DFT results

Calculations on the C_{O}-Cl_{O} associate in monoclinic ZrO2 (P2_1/c) (charge -2, spin 1/2, on the O site with 4 Zr at a mean 2.21 Å and the O site with 3 Zr at a mean 2.09 Å, about C1 symmetry, nucleus: Zr with 7 O at 2.06 to 2.29 Å, 5.55 Å from the atom with the most spin) with HSE06 (remark: hardly checked against measurements for such a metal; much of the isotropic part may be the PAW potential's error; the isotropic part is numerically unsure by about 3 MHz; the orbital term is left out, and may be large; the isotropic part lacks core polarization) yield a principal ⁹¹Zr hyperfine value (smallest in size) of -4.64 MHz, a principal ⁹¹Zr hyperfine value (middle in size) of -5.45 MHz and a principal ⁹¹Zr hyperfine value (largest in size) of -5.78 MHz.